First-principles data

Compound & Space group & System & Theory & Remark & Result \\
\hline
Ru2NbTi & P4/mmm & neutral Ti antisite on the Nb site, 32-atom supercell & MS-B86bl & - & density of electronic states g(E) within roughly 0.4 eV on either side of the Fermi level 0.678 states/eV per atom \\
RuW3Ta4 & Pmmm & - & r2SCAN meta-GGA & - & density of electronic states g(E) within roughly 0.4 eV on either side of the Fermi level 0.472 states/eV per atom \\
Ni2Nb & P63/mmc & - & DFT (PBEsol) & - & density of electronic states g(E) within roughly 0.4 eV on either side of the Fermi level 1.337 states/eV per atom \\
Pt3VS8 & P-3m1 & Bi-on-Pt substitution (site 1 of 2), site fraction 1/9 & r²SCAN+D3(BJ) & - & density of electronic states g(E) within roughly 0.4 eV on either side of the Fermi level 0.300 states/eV per atom; near-EF spin polarization 62.12 %; largest on-site spin moment 1.393 μ_B \\
Nb6CP2 & C2/m & Ti-on-Nb substitution (14-fold site), site fraction 1/18 & HSE06 hybrid DFT & - & density of electronic states g(E) within roughly 0.4 eV on either side of the Fermi level 0.346 states/eV per atom \\
PtHfTe4 & P-3m1 & neutral Pt-site vacancy, 24-atom supercell & MVS & - & density of electronic states g(E) within roughly 0.4 eV on either side of the Fermi level 0.240 states/eV per atom \\
Ti3TaPt2Al6 & Imm2 & neutral Al vacancy (site 2 of 6), 24-atom cell & r2SCAN meta-GGA & doubtful: the average over energy may be far from the value at the Fermi level itself, and can even change the other way & density of electronic states g(E) within roughly 0.4 eV on either side of the Fermi level 0.652 states/eV per atom \\
NpSi3 & P4/mmm & neutral Si-site vacancy (site 1 of 2), 32-atom supercell & r2SCAN meta-GGA & - & density of electronic states g(E) within roughly 0.4 eV on either side of the Fermi level 0.618 states/eV per atom; total magnetic moment per cell 0.000 μ_B; largest on-site spin moment 3.114 μ_B \\
Au2Nb3 & I4/mmm & Co-on-Au substitution, site fraction 1/10 & HSE06 hybrid DFT & - & density of electronic states g(E) within roughly 0.4 eV on either side of the Fermi level 0.531 states/eV per atom \\
La2AgBi & P4/mmm & - & AM05 & - & density of electronic states g(E) within roughly 0.4 eV on either side of the Fermi level 0.908 states/eV per atom \\
MnP-type WP & - & Ag-on-W substitution, site fraction 1/16 & r²SCAN+SOC & - & density of electronic states g(E) within roughly 0.4 eV on either side of the Fermi level 0.440 states/eV per atom \\
Rh5NiMg5P & C2/m & two dopants in close proximity & HSE06 hybrid DFT & - & density of electronic states g(E) within roughly 0.4 eV on either side of the Fermi level 0.224 states/eV per atom \\
MoAs & P3m1 & Si-on-As substitution, site fraction 1/18 & optPBE-vdW & - & density of electronic states g(E) within roughly 0.4 eV on either side of the Fermi level 0.493 states/eV per atom \\
A15 InNb3 & - & Au-on-In substitution, 6.25% Au-doped & r2SCAN meta-GGA & - & density of electronic states g(E) within roughly 0.4 eV on either side of the Fermi level 1.193 states/eV per atom \\
W3Ta5 & P4/mmm & neutral Ta-site vacancy (site 1 of 3), 32-atom supercell & DFT (PBEsol) & - & density of electronic states g(E) within roughly 0.4 eV on either side of the Fermi level 0.958 states/eV per atom \\
Hf3PdNiCuAl3 & P-6 & - & HSE06 hybrid DFT & - & density of electronic states g(E) within roughly 0.4 eV on either side of the Fermi level 0.414 states/eV per atom \\
AlNb4SiC2 & P-6m2 & In-on-Si substitution, site fraction 1/4 & BEEF-vdW & - & density of electronic states g(E) within roughly 0.4 eV on either side of the Fermi level 0.416 states/eV per atom \\
Sn9Y2Sr & P4/mmm & Sc-on-Y substitution, site fraction 1/4 & DFT (PBEsol) & - & density of electronic states g(E) within roughly 0.4 eV on either side of the Fermi level 0.476 states/eV per atom \\
NbZr2HfN4 & P2/m & - & DFT (PBEsol) & - & density of electronic states g(E) within roughly 0.4 eV on either side of the Fermi level 0.361 states/eV per atom \\
W3TaS5Se3 & P3m1 & neutral Cu in an interstitial position, 36-atom supercell & rVV10 & - & density of electronic states g(E) within roughly 0.4 eV on either side of the Fermi level 0.233 states/eV per atom \\
NiGaSn & F-43m & In substituting for Ga, 1 in 8 & DFT (PBEsol) & - & density of electronic states g(E) within roughly 0.4 eV on either side of the Fermi level 0.362 states/eV per atom \\
Hf3TiC2N2 & P4/mmm & neutral N-on-C antisite (next to 6 Hf), 32-atom cell & TM & - & density of electronic states g(E) within roughly 0.4 eV on either side of the Fermi level 0.302 states/eV per atom \\
Sn5Ag & Fmmm & Cd-on-Ag substitution, site fraction 1/4 & HSE06 hybrid DFT & - & density of electronic states g(E) within roughly 0.4 eV on either side of the Fermi level 0.406 states/eV per atom \\
SnAl3Ga2Ba5 & P-6m2 & Cd-on-Ga substitution, 12.5% Cd-doped & optB88-vdW & doubtful & density of electronic states g(E) within roughly 0.4 eV on either side of the Fermi level 0.433 states/eV per atom \\